Crystal, Case, Theory, Remark, Result
beta-Ga2O3 (010) (clean surface), "C atom (in C5HF6O2; bonded to 3 F and C; C-F 1.33 to 1.35 Å, C-C 1.56 Å) of reacted hexafluoroacetylacetone (enol) (split into C5HF6O2 (on Ga and O) and H (on O)), 0.73 nm⁻² coverage", r2SCAN ΔSCF on r2SCAN+rVV10 geometries, "not checked against measurements; the surface is metastable, as it has a lower form; other products may be lower", "core-level C 1s binding-energy shift (relative to C bonded to 3 F and C in gaseous Hhfac, 1.32, 1.34, 1.35 and 1.54 Å from its heavy neighbours) -1.31 eV; initial-state part of the C 1s shift (relative to C bonded to 3 F and C in gaseous Hhfac, 1.32, 1.34, 1.35 and 1.54 Å from its heavy neighbours) -0.21 eV; final-state (screening) part of the C 1s shift (relative to C bonded to 3 F and C in gaseous Hhfac, 1.32, 1.34, 1.35 and 1.54 Å from its heavy neighbours) -1.10 eV"
am-InGaZnO4, "O atom (bonded to 2 In and 1 Zn; 2.37 Å from the defect) at interstitial H (charge +1; as a hydroxyl; nearest metals Zn at 2.3 Å, Zn at 2.5 Å, In at 2.5 Å, In at 2.6 Å and In at 2.8 Å)", LAK on r2SCAN geometries, such values missed their lab check; a learned potential made the glass, quadrupole coupling C_Q of ¹⁷O 2.77 MHz
"short-circuited metal-insulator-metal stack (metal: Mo(110), insulator: wurtzite AlN(0001))", "8 cation planes thick, bcc Mo strained to fit the film, abrupt single-domain model, polarized from bottom to top, with one N moved from the film's outermost layer into the electrode at the bottom interface, one per 42 Å², neutral cell", PBEsol with a finer k-mesh on r2SCAN+rVV10 geometries, not checked against measurements; includes the electrode's rearranging, energy to move that N into the electrode 2.42 eV
wurtzite AlN containing 33.3 at.% gallium relative to total cations, "σ = 0, single SQS configuration, Al32Ga16N48", DFT (LDA), -, lattice constant a 3.108 Å; lattice constant c 5.020 Å
gas-phase oxidative addition Rh(C2H4)(acac) + SiH2Cl2 → Rh(SiH2Cl)(C2H4)(acac)Cl, acac: acetylacetonate, r2SCAN-D4//ωB97X-D3(BJ), the same calculation in ωB97M-V missed its lab check on activation energies, "activation enthalpy at 298 K (from separated reactants, singlet path) -103.2 kJ/mol"
amorphous indium zinc oxide with an atomic In:Zn ratio of 5:1, hydroxyl's H at interstitial H (charge -1; with two electrons trapped on metals), DFT-r2SCAN, "such values missed their lab check, which had only other elements; a learned potential made the glass; most sites may ionize in a larger cell; most sites include a lasting rearrangement of the glass; most sites are probably less stable than at charge +1", size of the quadrupole coupling C_Q of ²H (mean over 8 sites) 0.196 MHz; size of the quadrupole coupling C_Q of ²H (lowest of 8 sites) 0.112 MHz; size of the quadrupole coupling C_Q of ²H (highest of 8 sites) 0.281 MHz; scatter (1σ) of the size of the quadrupole coupling C_Q of ²H (over 8 sites) 0.057 MHz
bare α-Al2O3(0001), "etch step *Al + *OH + HF(g) → *Al-F + H2O(g) (HF turning OH into H2O; once the site has reacted with 1 HF), 1.37 nm² cell", ωB97M-V//r2SCAN+rVV10, not checked against measurements; a surface atom is also pulled from its site, "reaction energy (from the separated reactants to the separated products) 1.84 eV; reaction energy (from the separated reactants to the adsorbed products, before desorption) 0.51 eV"
formation of [Ge(HO2)2(OH)4]²⁻ from [Ge(HO2)(OH)5]²⁻ and H2O2 in aqueous solution with release of H2O, "ligand, in any protonation state: peroxide", DLPNO-CCSD(T)/CBS//B3LYP-D4 plus ωB97M-V/SMD solvation with no outer waters, "not checked against measurements, and ωB97M-V/SMD's mean absolute error on binding constants is 8.1 log units", log10 of the equilibrium constant at 25 °C 3.8
gas-phase dissociative electron attachment e⁻ + SiHEt2 → SiHEt + C2H5⁻, -, PBE0-D3(BJ)//ωB97X-D3(BJ), not checked against measurements, thermochemical threshold energy at 0 K 3.03 eV
Ge–Ge bond cleavage in the SiGe cluster model Ge(GeH3)(SiH3)(OH)-GeH3 by OH⁻ in aqueous solution, "extra explicit waters: 3, etchant: 1 M, mechanism: associative", ωB97M-V/C-PCM//B3LYP-D4, this method missed its lab check, "Gibbs energy of the reactant complex relative to the separated reactants (25 °C) 10.8 kJ/mol; Gibbs energy of the first transition state relative to the separated reactants (Ge-O forms and H transfer, 25 °C) 29.1 kJ/mol; Gibbs energy of the first intermediate relative to the separated reactants (adduct, 25 °C) 29.8 kJ/mol; Gibbs energy of the second transition state relative to the separated reactants (Ge-Ge breaks, 25 °C) 59.3 kJ/mol; Gibbs energy of the second intermediate relative to the separated reactants (with the bond broken and a new group on the center, 25 °C) 43.7 kJ/mol; Gibbs energy of the third transition state relative to the separated reactants (H transfer, 25 °C) 75.2 kJ/mol"
amorphous gallium zinc oxide with an atomic Ga:Zn ratio of 1:5, "Zn atom (bonded to 4 O; 3.51 Å from the defect) at interstitial H (charge -1; as H on metal; nearest metals Zn at 1.7 Å, Zn at 1.8 Å, Zn at 2.6 Å, Zn at 3.3 Å and Zn at 3.3 Å)", DFT-r2SCAN, "not checked against measurements; a learned potential made the glass; usually not the lowest form at this charge; without the cell's charged background, about 0.2 eV higher per unit of positive charge; with the core hole its sign may differ", initial-state Zn 1s binding-energy shift (relative to its element's mean in the defect-free film) -0.49 eV; initial-state Zn 1s binding-energy shift (relative to the same atom without the defect) -0.03 eV
reaction of [Co(H2O)6]²⁺ with H2PO4⁻ in water to give [Co(H2PO4)(H2O)5]⁺ and H2O, "ligand, in any protonation state: phosphate", ωB97M-V/SMD//B3LYP-D4 with 12 explicit outer waters, this method missed its lab check; the method's mean absolute error on like measurements is 1.8 log units, log10 of the binding constant at 25 °C 1.9; standard Gibbs energy of reaction at 25 °C -11.0 kJ/mol
"short-circuited Cu/PbTiO3/Cu heterostructure (tetragonal P4mm film, all layers (001)-oriented)", "17 cation planes thick, ending in PbO, fcc Cu strained to fit the film, abrupt single-domain model, planes counted from the interface that the polarization points away from", r2SCAN+rVV10, not checked against measurements; the electrode is strained by up to 8.7%, density of states at the Fermi level in cation plane 7 9.8e-07 per eV per cation; density of states at the Fermi level in cation plane 8 1.8e-06 per eV per cation; density of states at the Fermi level in cation plane 9 2e-07 per eV per cation; density of states at the Fermi level in cation plane 10 3.6e-06 per eV per cation; density of states at the Fermi level in cation plane 11 3.4e-06 per eV per cation; density of states at the Fermi level in cation plane 12 9.6e-05 per eV per cation
aqueous-phase deprotonation step [RuF3(H2O)3] → [RuF3(OH)(H2O)2]⁻ + H⁺, -, r2SCAN-D4/SMD//B3LYP-D4 with 12 explicit outer waters, the same calculation in ωB97M-V/SMD missed its lab check; the method's mean absolute error on like measurements is 2.6 log units, pKa at 25 °C 4.6
layered hexagonal (held flat) AlN with Sc on 45.8% of the cation sites, "stress-free, one quasi-random Al26Sc22N48 cell", HSE06 on r2SCAN+rVV10 geometries, this method missed its lab check, theoretical band gap (counting any defect levels) 2.36 eV
Σ13 (111) twist grain boundary in fcc Cu, -, RPBE, the same calculation in r2SCAN missed its lab check, grain boundary energy 0.337 J/m²